Calculated properties

MnFeSSe (space group R3m), (11-20)-oriented surface, 3.5 Å thick layer | WC | net moment 1.2 μB/atom
Ge5Sn7 (space group Cm), As substituting for Sn (site 2 of 7), 14.3% As | r2SCAN meta-GGA | density of states within about 0.4 eV of the Fermi level 0.199 states/eV per atom